Calculated properties

Co9B2CSn3 in P-3m1 by r²SCAN (remark: doubtful: a missing or small moment may come from starting with too little spin, or none) -> energy relative to the composition-weighted average of Co3BSn and Co3CSn in their Pm-3m forms 13.08 meV atom⁻¹